Within HSE, the vacancy–H complex (V$_{\mathrm{Al}}$–H$_{\mathrm{i}}$) in w-aluminium nitride (charge 0, spin 1, about Cs symmetry, nucleus: Al with 4 N at 1.87 to 1.89 Å, 1.87 Å from the atom with the most spin, mean of 2 alike, the higher in isotropic coupling's size of 2 such) is found to have a quadrupole coupling constant C$_{Q}$(²⁷Al) of 2.66 MHz, a η$_{EFG}$ of 0.72, a N↑ − N↓ in the atom's Voronoi cell of 0.000 electrons, a local s-channel spin population (PAW-sphere projection) of -0.003 electrons, a net p-electron spin within the atom's projector augmented-wave sphere of -0.005 electrons and a N$_{d}$↑ − N$_{d}$↓ in the atom's PAW sphere of 0.004 electrons. The reaction B-O + NH3 → B-NH2 + H-O of one molecule with one B-O bond in Si$_{28}$B$_{6}$P$_{4}$O$_{75}$ model of BPSG with three B and two P for every 14 Si (in the reaction product of one representative 1.37 Å bond between the attacked B, bound to 3 O, and the leaving O, bridging 1 B and 1 Si at 138°) was studied in r²SCAN+rVV10 (remark: the glass is a bond-switching model), where its q$_{Bader}$(attacked B) equals 2.39 e, its AIM charge on the departing oxygen atom equals -1.47 e, its Bader charge of the molecule-derived N equals -1.64 e and its transferred-H Bader charge equals 0.66 e. moly disilicide (I4/mmm) (C11b-type, [100] tensile loading, transverse and shear stresses relaxed) was studied in RPBE (remark: the same calculation in r2SCAN missed its lab check; in r2SCAN an instability sets in before the peak), where its theoretical tensile strength, taken at the first true-stress peak equals 34.2 GPa. the aqueous cleavage of the Si-Si bond of SiH2(OH)-SiH2BH3⁻ (a cluster model of boron-doped silicon) by F⁻ (3 further explicit waters, etchant at 1 mol/L, associative path) was studied in ωB97M-V/C-PCM//B3LYP-D4 (remark: this method missed its lab check; continuum solvation is poor at so high a charge), where its activation free energy at 25 °C (largest rise from the reactants or any earlier minimum) equals 120.8 kJ mol⁻¹ and its per-bond log10 TST rate (rate in s⁻¹) for 1 M etchant at T = 25 °C equals -8.4. The N–Cu complex (N$_{\mathrm{O}}$–Cu$_{\mathrm{i}}$) in α-quartz silicon(IV) oxide (P3$_{2}$21) (charge -1, spin 1/2, about C1 symmetry, nucleus: Si with 4 O at 1.65 to 1.74 Å and 1 Cu at 2.31 Å, 2.31 Å from the atom with the most spin) was studied in HSE (remark: this charge is never the stable one; the isotropic part lacks core polarization), where its ²⁹Si HFC A$_{xx}$ (principal value of smallest magnitude) equals -360 MHz, its intermediate-magnitude principal value of the ²⁹Si hyperfine tensor equals -366 MHz and its ²⁹Si principal hyperfine coupling constant of largest magnitude equals -438 MHz. interstitial H in amorphous In-Ga-Zn oxide (In:Ga:Zn = 1:3:2) (Fermi level at the conduction band minimum, against ½H2) was studied in HSE (remark: a learned potential made the glass; the activation energy is too high, to judge by measurements), where its sample-to-sample standard deviation of the sum of the lowest formation energy and the long-range migration barrier, charge state +1 equals 0.08 eV. an unsupported 5-cation-layer HfO$_{2}$ (110) slab cleaved from the cubic Fm-3m phase (no adsorbates, symmetry imposed) was studied in HSE06 on r²SCAN+rVV10 geometries (remark: not checked against measurements), where its total energy of the corresponding bulk phase relative to the bulk m-phase (P21/c) equals 237.2 meV per cation. the gas-phase protolysis Al(N(CH3)2)3 + HCOOH → Al(N(CH3)2)2(HCOO) + HN(CH3)2 was studied in PW6B95-D3(BJ)//ωB97X-D3(BJ), where its reaction enthalpy ΔH$_{r}$ (298 K) equals -108.6 kJ mol⁻¹. Within GGA-PBEsol, the band of the antisymmetric C-H stretch of CH3 bonded to N (2 modes per cell) at the reacting site before the step NMe2* + H* → HNMe2 (earlier: HNMe2 dissociates at a bond to H) on clean Ru(0001) (A$_{cell}$ = 1.0 nm²) (remark: such values missed their lab check in r2SCAN+rVV10) is found to have an intensity-weighted average harmonic wavenumber of 2973 cm-1. a single gas-phase pair of neutral Cu and La atoms (lowest state found, E(AB) − E(A) − E(B)) was studied in scalar-relativistic CCSD(T) (remark: not checked against measurements; less sure, as one determinant describes the pair poorly), where its interaction energy at a separation of 2 Å equals 0.450 eV. Within HSE06 (partly with r²SCAN force constants) + T-matrix and Boltzmann transport, a Mo-on-Al substitution in α-aluminum(III) oxide (R$\bar{3}$c) (+3 charge state, excluding phonon scattering by free carriers, isotropic average) (remark: the same calculation in r2SCAN missed its lab check on dopants that give free carriers; the defect's scattering is probably a little low; may not be converged in the phonon mesh) is found to have a lattice thermal conductivity at 300 K for a defect concentration of 1 × 10¹⁷ cm⁻³ of 37.3 W/m·K, a lattice thermal conductivity at 300 K for a defect concentration of 1 × 10¹⁸ cm⁻³ of 37.1 W/m·K, a lattice thermal conductivity at 300 K for a defect concentration of 1 × 10¹⁹ cm⁻³ of 34.9 W/m·K, a lattice heat conductivity for 1 × 10²⁰ defects per cubic centimetre at 300 K of 25.0 W/m·K and a lattice thermal conductivity at 300 K for a defect concentration of 1 × 10²¹ cm⁻³ of 11.7 W/m·K. Within r²SCAN on HSE06 geometries, the N interstitial in bixbyite diindium trioxide (charge 0, spin 1/2, about C1 symmetry, nucleus: O with 4 In at 2.14 to 2.25 Å, 2.78 Å from the atom with the most spin) is found to have a ¹⁷O quadrupole coupling constant of 2.13 MHz and a N↑ − N↓ in the atom's Voronoi cell of 0.021 electrons.